First-principles data

At the r2SCAN-D4//ωB97X-D3(BJ) level, the gas-phase protolysis Ni(tmeda)Cl2 + HN(CH3)2 → Ni(N(CH3)2)(tmeda)Cl + HCl (tmeda: tetramethylethylenediamine) (remark: the same calculation in ωB97M-V missed its lab check on transition metals' reaction enthalpies) shows a reaction enthalpy at 298 K of 138.5 kJ/mol.

At the r2SCAN-D4//ωB97X-D3(BJ) level, the gas-phase protolysis Ti(CH3)(NH2)Cp2 + NH3 → Ti(NH2)2Cp2 + CH4 (remark: the same calculation in ωB97M-V missed its lab check on transition metals' reaction enthalpies) shows a reaction enthalpy at 298 K of -64.9 kJ/mol.

According to PW6B95-D3(BJ)//ωB97X-D3(BJ), the gas-phase protolysis SiF2I2 + HI → SiFI3 + HF has a reaction enthalpy at 298 K of 63.9 kJ/mol.

At the CCSD(T)//ωB97X-D3(BJ) level, the insertion reaction ReCl$_{5}$ + SiF$_{2}$ → Re(SiClF$_{2}$)Cl$_{4}$ in the gas phase (remark: the same calculation in ωB97M-V missed its lab check on transition metals' reaction enthalpies; strong spin-orbit coupling is left out) shows a reaction enthalpy at 298 K of -197.6 kJ/mol.

At the PBE0-D3(BJ)//ωB97X-D3(BJ) level, the gas-phase protolysis Ti(N(CH3)2)3Cp + CH3OH → Ti(N(CH3)2)3(CH3O) + CpH (remark: the same calculation in ωB97M-V missed its lab check on transition metals' reaction enthalpies) shows a reaction enthalpy at 298 K of -6.9 kJ/mol.

At the CCSD(T)//ωB97X-D3(BJ) level, In(CH$_{3}$)Cl$_{2}$ + HCl → InCl$_{3}$ + CH$_{4}$ (gas-phase protonolysis) shows a reaction enthalpy at 298 K of -100.1 kJ/mol.

At the PW6B95-D3(BJ)//ωB97X-D3(BJ) level, the gas-phase abstraction Al(CH3CH(CH3)O)(CH3)2 + O → Al(CH3CH(CH2)O)(CH3)2 + OH shows a reaction enthalpy at 298 K of -0.7 kJ/mol.

According to PBE0-D3(BJ)//ωB97X-D3(BJ), W(NH$_{2}$)$_{2}$Br$_{3}$ + NH$_{3}$ → W(NH$_{2}$)$_{3}$Br$_{2}$ + HBr (gas-phase protonolysis) (remark: the same calculation in ωB97M-V missed its lab check on transition metals' reaction enthalpies; strong spin-orbit coupling is left out) has a reaction enthalpy at 298 K of 32.5 kJ/mol.

At the PBE0-D3(BJ)//ωB97X-D3(BJ) level, TaI$_{5}$ + Si$_{2}$Cl$_{6}$ → Ta(SiCl$_{3}$)I$_{4}$ + SiCl$_{3}$I (silylation, gas phase) (remark: not checked against measurements; an atom bridges the metal and another atom in the product) shows a reaction enthalpy at 298 K of 30.1 kJ/mol.

At the PW6B95-D3(BJ)//ωB97X-D3(BJ) level, the ligand-exchange channel of the gas-phase Ta(CH$_{3}$O)$_{5}$ + SiH$_{3}$N(CH$_{3}$)$_{2}$ reaction leading to Ta(N(CH$_{3}$)$_{2}$)(CH$_{3}$O)$_{4}$ + SiH$_{3}$OCH$_{3}$ (remark: not checked against measurements) shows a reaction enthalpy at 298 K of 6.4 kJ/mol.

According to r2SCAN-D4//ωB97X-D3(BJ), the gas-phase oxidative addition IrCp + H2O → IrHCp(OH) (remark: the same calculation in ωB97M-V missed its lab check on transition metals' reaction enthalpies; strong spin-orbit coupling is left out) has a reaction enthalpy at 298 K of -284.3 kJ/mol.

At the PBE0-D3(BJ)//ωB97X-D3(BJ) level, the gas-phase oxidative addition Pt(CH3)2(cod) + Cl2 → Pt(CH3)2(cod)Cl2 (cod: 1,5-cyclooctadiene) (remark: the same calculation in ωB97M-V missed its lab check on transition metals' reaction enthalpies; a species has a lower, rearranged form; a species has a lower isomer) shows a reaction enthalpy at 298 K of -157.6 kJ/mol.

According to PBE0-D3(BJ)//ωB97X-D3(BJ), the gas-phase ligand exchange Nb(N(CH3)2)5 + AlH(CH3)2 → NbH(N(CH3)2)4 + Al(N(CH3)2)(CH3)2 (remark: not checked against measurements) has a reaction enthalpy at 298 K of -39.3 kJ/mol.

According to PW6B95-D3(BJ)//ωB97X-D3(BJ), the gas-phase protolysis Cu(dmap)2 + HN(CH3)2 → Cu(N(CH3)2)(dmap) + Hdmap (Hdmap: 1-dimethylamino-2-propanol, dmap: 1-dimethylamino-2-propoxide) (remark: the same calculation in ωB97M-V missed its lab check on transition metals' reaction enthalpies) has a reaction enthalpy at 298 K of 93.4 kJ/mol.

According to ωB97M-V//ωB97X-D3(BJ), the gas-phase oxidative addition Rh(Me-amd)(CO) + HI → RhH(Me-amd)I(CO) (Me-amd: N,N'-dimethylacetamidinate) (remark: this method missed its lab check on transition metals' reaction enthalpies) has a reaction enthalpy at 298 K of -171.1 kJ/mol, a Gibbs energy of reaction at 100 °C and 1 bar of -114.4 kJ/mol, a Gibbs energy of reaction at 200 °C and 1 bar of -98.7 kJ/mol, a Gibbs energy of reaction at 300 °C and 1 bar of -83.1 kJ/mol and a Gibbs energy of reaction at 400 °C and 1 bar of -67.5 kJ/mol.

At the PW6B95-D3(BJ)//ωB97X-D3(BJ) level, the gas-phase ligand exchange SiH(CH3)3 + Si(CH3)3(N(CH3)2) → SiH(CH3)2(N(CH3)2) + Si(CH3)4 (remark: not checked against measurements) shows a reaction enthalpy at 298 K of 0.7 kJ/mol.

At the r2SCAN-D4//ωB97X-D3(BJ) level, the gas-phase protolysis WCl5 + HBr → WBrCl4 + HCl (remark: the same calculation in ωB97M-V missed its lab check on transition metals' reaction enthalpies; strong spin-orbit coupling is left out) shows a reaction enthalpy at 298 K of -3.3 kJ/mol.

At the PW6B95-D3(BJ)//ωB97X-D3(BJ) level, the gas-phase silylation NbH3Cp2 + SiH4 → NbH2(SiH3)Cp2 + H2 (remark: not checked against measurements) shows a reaction enthalpy at 298 K of -41.6 kJ/mol.

According to r2SCAN-D4//ωB97X-D3(BJ), the gas-phase reaction Hf(CH3O)(MeCp)2(CH3) + cyclo[NHSiH2NHSiH2] → Hf(NHSiH2NHSiH2(cyclo[C(CH3)CHCHCHCH]))(CH3O)(MeCp)(CH3) (second reactant: a molecular model of a silazane ring of two Si; surface modeled: silicon nitride) (remark: not checked against measurements; the new group bends back onto the metal, which a surface may not allow; a structure keeps a stray imaginary mode) has a reaction enthalpy at 298 K of 0.3 kJ/mol.

At the PBE0-D3(BJ)//ωB97X-D3(BJ) level, the gas-phase ligand exchange Mo(CH2CHCH2)Cp(CO)2 + AlI3 → MoCpI(CO)2 + Al(CH2CHCH2)I2 (remark: not checked against measurements) shows a reaction enthalpy at 298 K of 125.9 kJ/mol.

According to ωB97M-V//ωB97X-D3(BJ), the gas-phase addition MoO2Cl2 + SiH3N(CH3)2 → MoO(N(CH3)2)(SiH3O)Cl2 (remark: not checked against measurements) has a reaction enthalpy at 298 K of -75.3 kJ/mol, a Gibbs energy of reaction at 100 °C and 1 bar of -12.8 kJ/mol, a Gibbs energy of reaction at 200 °C and 1 bar of 5.2 kJ/mol, a Gibbs energy of reaction at 300 °C and 1 bar of 23.2 kJ/mol and a Gibbs energy of reaction at 400 °C and 1 bar of 41.2 kJ/mol.

At the r2SCAN-D4//ωB97X-D3(BJ) level, the gas-phase reaction MoCp2 + SiF(OH)(OSiH3)2 → MoH(OSiF(OSiH3)2)Cp2 (second reactant: a molecular model of a silanol beside a fluoride; surface modeled: silica) (remark: not checked against measurements) shows a reaction enthalpy at 298 K of -145.4 kJ/mol.

At the PW6B95-D3(BJ)//ωB97X-D3(BJ) level, WO$_{2}$(CH$_{3}$O)Cl + CH$_{3}$OH → WO$_{2}$(CH$_{3}$O)$_{2}$ + HCl (gas-phase protonolysis) (remark: the same calculation in ωB97M-V missed its lab check on transition metals' reaction enthalpies) shows a reaction enthalpy at 298 K of 11.7 kJ/mol.

According to ωB97M-V//ωB97X-D3(BJ), VCl$_{4}$ + CH$_{3}$OH → V(CH$_{3}$O)Cl$_{3}$ + HCl (gas-phase protonolysis) (remark: this method missed its lab check on transition metals' reaction enthalpies) has a reaction enthalpy at 298 K of -25.9 kJ/mol, a Gibbs energy of reaction at 100 °C and 1 bar of -26.3 kJ/mol, a Gibbs energy of reaction at 200 °C and 1 bar of -26.2 kJ/mol, a Gibbs energy of reaction at 300 °C and 1 bar of -26.1 kJ/mol and a Gibbs energy of reaction at 400 °C and 1 bar of -26.2 kJ/mol.

According to PW6B95-D3(BJ)//ωB97X-D3(BJ) (ωB97X-V for some structures), the gas-phase oxidative addition Ru(cymene) + Si2H6 → Ru(cymene)(SiH3)2 (cymene: p-cymene) (remark: the same calculation in ωB97M-V missed its lab check on transition metals' reaction enthalpies; a species has a lower, rearranged form; a species is a high-lying triplet, not what would really form) has a reaction enthalpy at 298 K of -170.1 kJ/mol.

According to r2SCAN-D4//ωB97X-D3(BJ), gas-phase ligand exchange between InCl$_{3}$ and In(CH$_{3}$)$_{3}$ to form In(CH$_{3}$)Cl$_{2}$ and In(CH$_{3}$)$_{2}$Cl (remark: not checked against measurements) has a reaction enthalpy at 298 K of -66.4 kJ/mol.

According to r2SCAN-D4//ωB97X-D3(BJ), the gas-phase protolysis Mo(CH2CHCH2)Cp(CO)2 + (CH3)2NNH2 → Mo(CH3N(CH3)NH)Cp(CO)2 + CH3CHCH2 (remark: the same calculation in ωB97M-V missed its lab check on transition metals' reaction enthalpies) has a reaction enthalpy at 298 K of -6.9 kJ/mol.

At the CCSD(T)//ωB97X-D3(BJ) level, gas-phase ligand exchange between InCl$_{3}$ and GeH$_{4}$ to form InHCl$_{2}$ and GeH$_{3}$Cl (remark: not checked against measurements) shows a reaction enthalpy at 298 K of 28.4 kJ/mol.

At the r2SCAN-D4//ωB97X-D3(BJ) level, gas-phase ligand exchange between TiF$_{4}$ and TiCl$_{4}$ to form TiClF$_{3}$ and TiCl$_{3}$F (remark: not checked against measurements) shows a reaction enthalpy at 298 K of 1.4 kJ/mol.

At the PBE0-D3(BJ)//ωB97X-D3(BJ) level, the protolysis reaction IrCl(CO)$_{3}$(g) + HN(CH$_{3}$)$_{2}$(g) → Ir(N(CH$_{3}$)$_{2}$)(CO)$_{3}$(g) + HCl(g) (remark: the same calculation in ωB97M-V missed its lab check on transition metals' reaction enthalpies) shows a reaction enthalpy at 298 K of 88.7 kJ/mol.

At the PBE0-D3(BJ)//ωB97X-D3(BJ) level, the gas-phase oxidative addition Co(CO)3 + HBr → CoHBr(CO)3 (remark: the same calculation in ωB97M-V missed its lab check on transition metals' reaction enthalpies; the path may end in a higher isomer of the product) shows a reaction enthalpy at 298 K of -77.1 kJ/mol.

According to ωB97M-V//ωB97X-D3(BJ), the vapor-phase protolysis MoO$_{2}$F$_{2}$ + HN(CH$_{3}$)$_{2}$ -> MoO$_{2}$(N(CH$_{3}$)$_{2}$)F + HF (remark: this method missed its lab check on transition metals' reaction enthalpies) has a reaction enthalpy at 298 K of 18.0 kJ/mol, a Gibbs energy of reaction at 100 °C and 1 bar of 25.9 kJ/mol, a Gibbs energy of reaction at 200 °C and 1 bar of 28.2 kJ/mol, a Gibbs energy of reaction at 300 °C and 1 bar of 30.2 kJ/mol and a Gibbs energy of reaction at 400 °C and 1 bar of 32.2 kJ/mol.